First-principles data

## Cu (110), bare, MoCl5 adsorbed on a full inhibitor layer of aniline (bound by aniline → C6H6N* + ½ H2; 3.7 per nm²), less one molecule per cell,, 1.08 nm² cell
r²SCAN+rVV10 results
shortest distance from the molecule's Cl to the surface's Cu: 2.21 Å
shortest distance from the molecule's Mo to an inhibitor's N: 1.98 Å
height of the precursor's Mo above the undisturbed layer's top heavy atom: -1.7 Å
net Bader charge of the adsorbed molecule: -1.09 e